| formula | space group | functional | E_mix (ref. Cs2MgCdAs2 and Cs2MgCdSb2, both P-4m2) [meV atom⁻¹] |
|---|---|---|---|
| ordered CsMg0.5Cd0.5Sb0.5As0.5 | I2_12_12_1 | DFT-LDA | 11.23 |